Calculated properties

crystal, system, functional, remark, result
"tetragonal (P42/nmc) Hf0.5Zr0.5O2 with Y on 6.25% of the cation sites, Ge on 3.12% of the cation sites and compensating vacancies on 1.56% of the O sites", "stress-free, one quasi-random Zr15Hf14Y2GeO63 cell", HSE06 on r²SCAN+rVV10 geometries, not checked against measurements, calculated band gap (counting any defect levels) 5.8 eV
Ruddlesden-Popper Sr3Ti2O7, "(001) film at -2% biaxial strain, space group Ccce", HSE06 on r²SCAN+rVV10 geometries, not checked against measurements, calculated band gap 3.6 eV
La-doped polar orthorhombic Hf0.5Zr0.5O2 (Pca2₁) with La on 6.25% of cation sites and charge-compensating vacancies on 1.56% of O sites, "epitaxially strained to the (001) plane of the polar phase at +3% biaxial strain, in its own lowest-energy orientation, single Hf15Zr15La2O63 SQS", HSE06 on r²SCAN+rVV10 geometries, not checked against measurements, calculated band gap (counting any defect levels) 5.0 eV
monoclinic (P21/c) Hf0.5Zr0.5O2 with Ti on 12.5% of the cation sites, "clamped to the polar phase's (001) plane at 0% biaxial strain, in its own lowest orientation, one quasi-random Hf14Zr14Ti4O64 cell", r²SCAN+rVV10, not checked against measurements, calculated band gap (counting any defect levels) 3.4 eV
zinc blende GaN with Zn on 12.5% of the cation sites and Ti on 12.5% of the cation sites, "stress-free, one quasi-random Ga36Zn6Ti6N48 cell", HSE06 on r²SCAN+rVV10 geometries, this method missed its lab check, calculated band gap (counting any defect levels) 3.0 eV
planar-constrained hexagonal h-ZnO with 4.17% of the cations replaced by Na and 4.17% by Sc, "zero stress, one Zn44Na2Sc2O48 special quasirandom structure (SQS)", HSE06 on r²SCAN+rVV10 geometries, this method missed its lab check, calculated band gap (counting any defect levels) 2.7 eV
bilayer of GaSe-type In2SSe (Se-In-In-S from the bottom) on InSe in AbbA CbbC stacking, "site order bottom to top, uppercase = anion, coherently strained layers", optB86b-vdW, not checked against measurements, calculated band gap 1.1 eV
HfO2 in the antipolar Pbca structure with a cation-site Ce doping level of 25%, "zero stress, one Hf24Ce8O64 special quasirandom structure (SQS)", HSE06 on r²SCAN+rVV10 geometries, not checked against measurements, calculated band gap (counting any defect levels) 3.9 eV